Calculated properties

Q: What does DFT-HSE06 give for TlSr$_4$Hf$_{12}$TaO$_{32}$ in R$\bar{3}$?
A: The theoretical band gap including spin-orbit coupling is 5.17 eV, the D$_{calc}$ is 8.94 g/cm^3 and the energy above the convex hull of competing phases is 23 meV per atom.

Q: What does DFT-HSE06 give for Na$_2$Ba$_5$Sr$_{10}$Si$_{32}$ in P1?
A: The theoretical band gap including spin-orbit coupling is 1.23 eV.

Q: What does DFT-HSE06 give for Pt$_8$ReO$_4$(PO$_4$)(SO$_4$)$_6$ in P$\bar{4}$?
A: The theoretical band gap including spin-orbit coupling is 1.90 eV.

Task: estimate the r2SCANh result for Li$_6$Mg$_6$GaAlP$_8$ in P$\bar{4}$2m.
Answer: theoretical band gap including spin-orbit coupling 2.55 eV, D$_{calc}$ 2.16 g/cm^3 and energy above the convex hull of competing phases 18 meV per atom

Task: estimate the DFT-r2SCAN result for Mg$_3$NiMo$_4$N$_8$ in P6$_3$/mmc.
Answer: theoretical band gap including spin-orbit coupling 0.25 eV

Q: What does DFT-HSE06 give for CsRb$_7$Au$_8$ in R$\bar{3}$m?
A: The theoretical band gap including spin-orbit coupling is 2.54 eV.

Q: What does DFT-r2SCAN give for Sr$_4$Ti$_3$VN$_8$ in P4mm?
A: The theoretical band gap including spin-orbit coupling is 0.72 eV.